Computed values

compound; symmetry; case; functional; calculated electronic band gap [eV]
Pt4Ni3; R3; spins alternating (0001) planes; TM; 0.0
SnZnNa2Cl6; R3, #146; with the lattice vectors of Na2CdSnCl6; GW (G0W0@HSE06); 4.9
Sn4PtIr3Mn4; P-43m, #215; moments at tetrahedral angles; HSE06; 0.0
Cd3BeSn2Se6; P3m1, #156; -; rSCAN; 0.3
Cu2CoAl4; P4/mmm; -; LDA; 0.0
BiLi3O4; I-43m, #217; with the lattice vectors of Li3NbO4; HSE06; 3.2
SnAlAgS4; C2, #5; with the lattice vectors of AgAlGeS4; PBEsol; 0.8
CHN5O3; Cc, #9; uniaxial [001] strain of -2.4%, laterally clamped; r2SCAN+rVV10; 3.4
Pd3TeSSe4; P3m1; +1.5% biaxial strain in the (0001) plane, other dimensions held; HSE06+D3(BJ); 0.0
PdNO2F6; Cmmm, #65; -; MN15-L; 0.0
TaBaO3; Pm-3m, #221; with the lattice vectors of BaPuO3; PBEsol+SOC; 0.0
MoScN2; R-3m, #166; -; r2SCAN; 0.0
Al2CoPt2MnTi2; C222, #21; C222-ordered; HSE06; 0.0
Al2ScLaO6; P-3m1, #164; +1% uniaxial strain parallel to [11-20]; r2SCAN; 4.1
BaPdF5; Immm; -0.5% biaxial strain in the (001) plane; PBEsol; 0.0
K5AgAs2; R-3m; on the lattice of Rb5AgAs2; HSE06; 0.8